When Hg4OF6 [P63mc] is calculated with r2SCAN, the mean atoms-in-molecules (AIM) charge on Hg is 1.28 e, the mean atoms-in-molecules (AIM) charge on O is -0.89 e and the mean atoms-in-molecules (AIM) charge on F is -0.70 e. We ran r2SCAN on Cu2MgLaSi2 [P-3m1] and found that its 5d-projected electron count per La site in the occupied bands is 2.4, its La 5d-band center vs. EF (occupied states) is -2.26 eV, its 4f-projected electron count per La site in the occupied bands is 0.2, its La 4f-band center vs. EF (occupied states) is -1.62 eV, its 3d-projected electron count per Cu site in the occupied bands is 9.7 and its Cu 3d-band center vs. EF (occupied states) is -3.53 eV. When Pd4Ba2GeSb3 [P-4m2] is calculated with r2SCAN, the ε1 at 633 nm is -6.4 and the imaginary part of the dielectric constant at a wavelength of 633 nm is 8.6. When Sr2BiZrO6 [P21/c] is calculated with r2SCAN, the 6s-projected electron count per Bi site in the occupied bands is 1.4, the Bi 6s-band center vs. EF (occupied states) is -9.14 eV, the 6p-projected electron count per Bi site in the occupied bands is 1.2, the Bi 6p-band center vs. EF (occupied states) is -5.22 eV, the 4d-projected electron count per Zr site in the occupied bands is 1.9 and the Zr 4d-band center vs. EF (occupied states) is -4.22 eV. When C8H2Br4S2 [C2/c] is calculated with r²SCAN+rVV10, the computed direct band gap is 2.77 eV. When CaRb2CsF5 [Immm] is calculated with r2SCAN, the ΔE_hull is 16 meV atom⁻¹, the cohesive energy per atom is 4.30 eV per atom and the calculated density is 3.82 g/cm³. We ran r2SCAN on Nb12ZnGa3 [Pmmm] and found that its Nb–Nb nearest-neighbor distance is 2.55 Å, its dNN(Nb–Ga) is 2.87 Å and its dNN(Nb–Zn) is 2.88 Å. We ran r²SCAN+U+rVV10 shifted to the HSE06 gap on TiRbI3 [C2/m] and found that its n(589 nm) at 18° from the a axis is 2.02, its RI at 589 nm (vibration direction 8° from b) is 2.03 and its principal refractive index at 589 nm (axis inclined 6° to c) is 2.17. We ran r2SCAN on Ta2Ca4O9 [Pbcn] and found that its valence-band separation Ev1 − Ev2 is 0.00 eV. When C6H7Cl2N [P-1] is calculated with r²SCAN+rVV10, the 3p-projected electron count per Cl site in the occupied bands is 5.4 and the occupied Cl 3p band center relative to the valence band maximum is -1.30 eV. We ran r²SCAN+rVV10 on α-AuSe [C2/m] and found that its C44 is 3.4 GPa, its C55 is 5.6 GPa, its C66 is 40.9 GPa, its C15 is 1.6 GPa, its C25 is 1.0 GPa and its C35 is -1.8 GPa. We ran HSE06 on SrFeIrO5 [P-1] and found that its computed band gap Eg is 1.43 eV.